Calculated properties

[GLLB-SC] fluorite cadmium fluoride: CBM effective mass = 0.47 m₀; vs experiment: electron mass = 0.4 m_e
[PBEsol] zincblende aluminum arsenide (F-43m, no. 216): CBM effective mass = 0.31 m₀; vs experiment: electron mass = 0.35 m_e (density-of-states, approximate)
[LDA] PbGeSeTe (R3m, no. 160): CBM effective mass = 0.14 m₀
[PBEsol] AgAlTe2 (I-42d): CBM effective mass = 0.10 m₀
[TASK] zincblende zinc sulphide (F-43m, no. 216), +1.5% uniaxial deformation along [001]: CBM effective mass = 0.24 m₀; vs experiment: unstrained ZnS (zincblende, F-43m): electron mass = 0.3 m_e (298 K)
[PBEsol] ZnMgSe2 (P3m1, no. 156), -1% biaxial strain parallel to (0001): CBM effective mass = 0.13 m₀
[PBE] AlScN2 (P3m1, no. 156), biaxially strained by -4.5% in the (0001) plane, cell otherwise fixed (remark: doubtful): CBM effective mass = 0.79 m₀
[WC] ZnTe (zinc telluride) (F-43m, no. 216), P = 1.5 GPa: CBM effective mass = 0.09 m₀; vs experiment: ZnTe (cubic, F-43m) at ambient pressure: electron mass = 0.122 m_e
[SCAN] Cs2GeH6 (Fm-3m): CBM effective mass = 0.42 m₀
[LDA] AlB2N2P (I-4m2, no. 119), -3.6% uniaxial deformation along [100]: CBM effective mass = 0.32 m₀
[PBE] wurtzite ZnO (P63mc), +2% biaxial strain in the (0001) plane, other dimensions held: CBM effective mass = 0.12 m₀; vs experiment: unstrained ZnO (wurtzite, P63mc): electron mass = 0.24 m_e
[r2SCAN+D4] antifluorite Li2Se (Fm-3m): CBM effective mass = 0.37 m₀